Computed values

formula	symmetry	method	result
Au$_{2}$Sb	P4/nmm, tetragonal	DFT (PBEsol)	density of states within about 0.2 eV of the Fermi level 0.443 states/eV per atom
ordered MoGe$_{0.5}$Si$_{1.5}$	Amm2, orthorhombic	TPSS	density of states within about 0.2 eV of the Fermi level 0.087 states/eV per atom
Ca$_{2}$N	R$\bar{3}$m, rhombohedral	LDA (VWN)	density of states within about 0.2 eV of the Fermi level 0.309 states/eV per atom; mean Fermi velocity 4.485 10⁵ m/s
Ca	Im$\bar{3}$m, cubic	LDA (VWN)	density of states within about 0.2 eV of the Fermi level 1.483 states/eV per atom; mean Fermi velocity 2.703 10⁵ m/s